Computed values

DFT-LDA predicts that neutral antisite Mg on the Mo sublattice (Mg_Mo) in Mo2MgSi2 [P4/mbm] (30-atom host supercell, chemical potentials taken from the elemental phases) (remark: doubtful: it includes the strain energy of another functional's geometry) has a ΔEf of 1.84 eV.